DFT results

Si₀.₅Ge₀.₅(100)-2×1 surface with one chlorine atom bonded to each end of every dimer, (tert-butyl)phosphine adsorbed, 1.22 nm² supercell by r²SCAN+rVV10 (remark: not checked against measurements; a lower, reacted state exists; one random arrangement of the alloy) => molecular adsorption energy (negative if bound) -0.35 eV
TiN (100), bare, MoCl5 adsorbed on a full inhibitor layer of isopropanol (bound by iPrOH → C3H7O* + ½ H2; 5.0 per nm²), less one molecule per cell,, 1.78 nm² supercell by rev-vdW-DF2//r²SCAN+rVV10 (remark: not checked against measurements) => molecular adsorption energy (negative if bound) -2.82 eV
dried a-SiO₂ with strained, exposed Si sites and 1.4 free OH/nm², tetrakis(dimethylamido)hafnium adsorbed on a full inhibitor layer of aniline (bound by aniline → C6H6N* + H*; 1.4 per nm²), 1.45 nm² supercell by ωB97M-V//r²SCAN+rVV10 (remark: not checked against measurements; one patch of a glass that a learned potential made; the slab has a lower form) => molecular adsorption energy (negative if bound) -2.09 eV
a-HfO₂ slab with 6.7 surface OH per nm², HfCl4 adsorbed on a full inhibitor layer of methanethiol (bound by MeSH + OH* → CH3S* + H2O; 3.3 per nm²), less one molecule per cell,, 1.19 nm² supercell by optB88-vdW//r²SCAN+rVV10 (remark: not checked against measurements; one patch of a glass that a learned potential made) => molecular adsorption energy (negative if bound) -1.53 eV
bare W(110) surface, tris(tert-butoxy)(hydroxy)silane adsorbed on a full inhibitor layer of aniline (bound by aniline → C6H6N* + ½ H2; 2.7 per nm²), less one molecule per cell,, 1.48 nm² supercell by optB88-vdW//r²SCAN+rVV10 (remark: not checked against measurements) => molecular adsorption energy (negative if bound) -1.70 eV
(0001) facet of wurtzite-type ZnO bearing 5.6 bridging hydroxyl (OH) groups per square nanometer, MoCl5 adsorbed on a full inhibitor layer of (dimethylamino)trimethylsilane (bound by SiMe3(NMe2) + H* → SiC3H9* + C2H7N; 2.8 per nm²), less one molecule per cell,, 1.44 nm² supercell by r²SCAN+rVV10 (remark: not checked against measurements; includes a rearrangement of the surface; the polar slab has an unscreened field) => molecular adsorption energy (negative if bound) -4.09 eV
bare amorphous Al2O3, tricarbonyl(trimethylenemethane)ruthenium adsorbed on a full inhibitor layer of (dimethylamino)trimethylsilane (bound by SiMe3(NMe2) → SiC4H12N* + CH3*; 0.9 per nm²), 1.11 nm² cell by r²SCAN+rVV10 (remark: not checked against measurements; one patch of a glass that a learned potential made) => molecular adsorption energy (negative if bound) -0.89 eV
bare Cu(111) surface, HfI4 adsorbed on a full inhibitor layer of butylphosphonic acid (bound by BuPO3H2 → PC4H10O3* + ½ H2; 5.4 per nm²), less one molecule per cell,, 1.48 nm² supercell by r²SCAN+rVV10 (remark: not checked against measurements; the reference layer relaxed to a lower form) => molecular adsorption energy (negative if bound) -0.40 eV
molybdenum (110) surface with an ordered (2×1) oxygen adlayer in three-fold hollows at half-monolayer coverage, MoO2Cl2 adsorbed on a full inhibitor layer of (dimethylamino)trimethylsilane (bound by SiMe3(NMe2) → SiC3H9* + C2H6N*; 1.1 per nm²), 1.82 nm² supercell by r²SCAN+rVV10 (remark: not checked against measurements; the inhibitors move aside, over an unknown barrier) => molecular adsorption energy (negative if bound) -2.44 eV
bare Ru(0001) surface, (cyclopentadienyl)tris(dimethylamido)hafnium adsorbed on a full inhibitor layer of octylphosphonic acid (bound by OctPO3H2 → PC8H18O3* + ½ H2; 5.7 per nm²), 1.57 nm² supercell by rev-vdW-DF2//r²SCAN+rVV10 (remark: not checked against measurements) => molecular adsorption energy (negative if bound) -0.43 eV
bare CoSi2(111), ending in a Si-Co-Si trilayer, MoCl5 adsorbed on a full inhibitor layer of (dimethylamino)trimethylsilane (bound by SiMe3(NMe2) → SiC5H14N* + H*; 2.7 per nm²), 1.10 nm² cell by rev-vdW-DF2//r²SCAN+rVV10 (remark: not checked against measurements; the adsorbed precursor is ionized, so this holds only at about one per cell) => molecular adsorption energy (negative if bound) -1.03 eV
amorphous Si3N4 with 4.3 NH2 and 4.3 NH per nm², tricarbonyl(trimethylenemethane)ruthenium adsorbed on a full inhibitor layer of phenol (bound by phenol → C6H5O* + H*; 1.7 per nm²), 1.16 nm² cell by r²SCAN+rVV10 (remark: not checked against measurements; one patch of a glass that a learned potential made; the slab has a lower form) => molecular adsorption energy (negative if bound) -0.76 eV
wurtzite CoO(0001) with 5.7 bridging OH per nm² (a model of cobalt's native oxide), H2O adsorbed on a full inhibitor layer of ethanol (bound by EtOH + OH* → C2H5O* + H2O; 5.7 per nm²), 1.40 nm² cell by HSE06-D3(BJ)//r²SCAN+rVV10 (remark: r2SCAN+rVV10 missed its lab check on layers' densities and losses; includes a rearrangement of the surface; the reference surface relaxed to a lower form) => molecular adsorption energy (negative if bound) -0.78 eV
disordered RuO₂ layer on Ru(0001), with 3.8 OH per nm² (a model of ruthenium's native oxide), MoCl5 adsorbed on a full inhibitor layer of butanethiol (bound by BuSH + OH* → C4H9S* + H2O; 3.8 per nm²), less one molecule per cell,, 1.57 nm² supercell by rev-vdW-DF2//r²SCAN+rVV10 (remark: not checked against measurements; it binds more strongly between the inhibitors; its electronic state is in doubt; one patch of a glass that a learned potential made; the adsorbed precursor is ionized, so this holds only at about one per cell; the reference layer relaxed to a lower form) => molecular adsorption energy (negative if bound) -1.00 eV
amorphous WO3 with 4.1 OH per nm² (a model of tungsten's native oxide), carrying the product of O-H* + Ru(dmpd)2 → O-Ru(dmpd)* + Hdmpd, H2 adsorbed, 1.46 nm² supercell by r²SCAN+rVV10 (remark: not checked against measurements; one patch of a glass that a learned potential made; the precursor's own reaction is doubtful) => molecular adsorption energy (negative if bound) -0.55 eV
distorted cubic TaN(100), bare, pentakis(dimethylamido)tantalum adsorbed on a full inhibitor layer of acetic acid (bound by AcOH → C2H3O2* + ½ H2; 5.2 per nm²), less one molecule per cell,, 1.54 nm² supercell by r²SCAN+rVV10 (remark: not checked against measurements; the ideal slab's distortion is peculiar to this cell) => molecular adsorption energy (negative if bound) -1.21 eV
bare Rh(111) surface, bis(ethylcyclopentadienyl)ruthenium adsorbed, 0.99 nm² supercell by optB88-vdW//r²SCAN+rVV10 (remark: not checked against measurements; crowded by its periodic images; its electronic state is in doubt; r2SCAN+rVV10's magnetism here may be an artefact; the adsorbed molecule has a nearly broken bond) => molecular adsorption energy (negative if bound) -2.27 eV
bare Pt(111) surface, (cyclopentadienyl)tris(dimethylamido)hafnium adsorbed, 1.07 nm² supercell by optB88-vdW//r²SCAN+rVV10 (remark: not checked against measurements; its electronic state is in doubt) => molecular adsorption energy (negative if bound) -2.70 eV
Si(110), with one H on each top Si atom, Si3H8 adsorbed, 1.25 nm² cell by HSE06-D3(BJ)//r²SCAN+rVV10 (remark: not checked against measurements) => molecular adsorption energy (negative if bound) -0.50 eV